hybrid DFT (HSE06) gives KIBr2 [P63/mmc] an electron effective mass of 0.67 electron masses. TM predicts that Na2TlTaSe4 [I-42m] has an electron effective mass of 1.01 electron masses. DFT (PBEsol) gives Nb<sub>3</sub>Rb<sub>2</sub>KO<sub>9</sub> [#156] an electron effective mass of 0.79 electron masses. rVV10 predicts that CaBa<sub>4</sub>Se<sub>5</sub> [#139] (remark: doubtful) has an electron effective mass of 0.42 electron masses. HISS predicts that Al1 As2 Ga4 In1 Sb4 [#5] has an electron effective mass of 0.07 electron masses. MS2 predicts that OsNbLiSi [#216] (remark: doubtful: the gap is so narrow that the bands may be inverted) has an electron effective mass of 0.31 electron masses. r2SCAN+D3(BJ) predicts that ZnCa<sub>2</sub>As<sub>2</sub> [#36] has an electron effective mass of 0.33 electron masses. DFT (r2SCAN) gives Ba3La4O9 [R3] an electron effective mass of 0.65 electron masses. AM05 gives Ba2SrCl6 [P-62m] an electron effective mass of 0.59 electron masses. PBEsol+D3 gives CaSr<sub>3</sub>Cl<sub>8</sub> [#221] an electron effective mass of 0.47 electron masses. DFT (PBEsol) gives GaIn<sub>2</sub>P<sub>2</sub>As [#5] an electron effective mass of 0.04 electron masses. rVV10 gives As<sub>3</sub>PS<sub>6</sub> [#6] an electron effective mass of 0.29 electron masses. DFT (r2SCAN) gives Sr2TlInBr6 [R3] an electron effective mass of 1.09 electron masses. DFT (PBEsol) predicts that LuRbTe<sub>2</sub> [#194] has an electron effective mass of 0.43 electron masses. mTASK predicts that Ga4AlP5 [I-4] (remark: doubtful) has an electron effective mass of 0.31 electron masses. DFT (r2SCAN) gives Pb<sub>2</sub>Na<sub>2</sub>S<sub>3</sub> [#12] an electron effective mass of 0.48 electron masses.